Crystal & Symmetry & Theory & Remark & ΔE$_f$ [eV atom⁻¹] \\
\hline
tetragonal BaAg$_2$In$_2$ intermetallic & P4/nmm & HSE06 & doubtful: it includes the strain energy of another functional's geometry & -0.3 \\
monoclinic HgZn$_2$SeTe$_2$ & Pm & HSE06 & - & -0.5 \\
tetragonal copper cadmium gallium telluride (CuCd$_2$GaTe$_4$) & I-42m & PBEsol & - & -0.3 \\
monoclinic Hg$_3$SSe$_2$ & Cc & BLYP & doubtful: it includes the strain energy of another functional's geometry & -0.2 \\
cubic MgYCu$_2$ intermetallic & Fm-3m & PBEsol & - & -0.2 \\
tetragonal V$_4$Ru$_3$Co intermetallic & P4/mmm & optPBE-vdW & doubtful: it includes the strain energy of another functional's geometry & -0.2 \\
Cd5STe2Se2 & Cm & PBEsol & - & -0.4 \\
Hf4GaSnN2 & P-6m2 & r²SCAN-L & doubtful: it includes the strain energy of another functional's geometry & -1.1 \\
monoclinic indium scandium aluminum oxide (InSc$_2$AlO$_6$) & Cm & r2SCAN & - & -3.1 \\
orthorhombic beryllium cadmium selenide (BeCdSe$_2$) & Pmn2$_1$ & HSE06 & - & -0.8 \\
orthorhombic Sc$_2$Co$_3$RhSn$_2$ intermetallic & Fmmm & PBEsol & - & -0.5 \\
tetragonal MgY$_2$Ag intermetallic & P4/mmm & LDA & doubtful: it includes the strain energy of another functional's geometry & -0.2 \\
Hf5NbRu4 & P4/mmm & PET-OMAD-S (machine-learned potential) & - & -0.6 \\
tetragonal ScNbCo$_2$ intermetallic & P4/mmm & PET-OMat-S (machine-learned potential) & - & -0.2 \\
Ga2BN3 & Imm2 & LDA & - & -0.8 \\
W2RuPt & I4/mmm & rev-vdW-DF2 & doubtful: it includes the strain energy of another functional's geometry & -0.2 \\
trigonal BaLaAu$_2$Zn$_2$ intermetallic & P-3m1 & r2SCAN & - & -0.7 \\
ZrTiTe6 & P-1 & rVV10 & - & -0.5 \\
orthorhombic niobium vanadium oxide (NbVO$_5$) & Pmn2$_1$ & PBEsol & doubtful: it includes the strain energy of another functional's geometry & -2.5 \\
rhombohedral In$_2$Al$_5$As$_6$Sb & R3m & SevenNet-0+D3(BJ) (machine-learned potential) & - & -0.3 \\
tetragonal strontium palladium silver arsenide (SrPdAgAs$_2$) & P4/nmm & PBEsol & - & -0.7 \\
TiFeCoSn & F-43m & SOGGA & doubtful: it includes the strain energy of another functional's geometry & -0.4 \\
triclinic CuAg$_3$Ge$_2$S$_6$ & P1 & PBEsol+D3(BJ) & doubtful: it includes the strain energy of another functional's geometry & -0.3 \\
monoclinic SrMgP$_2$O$_7$ & C2 & PBEsol & - & -2.7 \\
monoclinic Ca$_4$Cu$_2$S$_5$O & C2/m & r2SCAN & - & -1.7 \\
trigonal magnesium cadmium mercury telluride (Mg$_2$CdHgTe$_4$) & P3m1 & SOGGA & doubtful: it includes the strain energy of another functional's geometry & -0.5 \\
Ta4Mo3Ir & Pmmm & rVV10 & doubtful: it includes the strain energy of another functional's geometry & -0.3 \\
Ta6CrRu & I4/mmm & MS-PBEl & doubtful: it includes the strain energy of another functional's geometry & -0.1 \\
CrMnFeNi5 & Immm & TM & doubtful: it includes the strain energy of another functional's geometry & -0.1 \\
tetragonal B$_2$NP & P-4m2 & r2SCAN & - & -0.4 \\
Mn3FeZn2Al2 & Fmmm & PBEsol & - & -0.1 \\
orthorhombic Y$_2$Ni$_2$Ga intermetallic & Immm & LDA & doubtful: it includes the strain energy of another functional's geometry & -0.6 \\